{"formula": "PbSi2", "sg": "C2/m", "case": "+0.8% biaxial strain in the (001) plane", "xc": "PET-OMat-S (machine-learned potential)", "volume [Å³/atom]": 26.6}
{"formula": "LiNbBr6", "sg": "R-3", "xc": "PW91", "volume [Å³/atom]": 30.2}
{"formula": "W2SeTe3", "sg": "P3m1", "case": "at 6 GPa", "xc": "PBE+D3(BJ)-ATM", "volume [Å³/atom]": 21.3}
{"formula": "Au2 Co1 Cu1", "sg": "C2/m", "case": "at 12 GPa", "xc": "PBEsol", "volume [Å³/atom]": 13.5}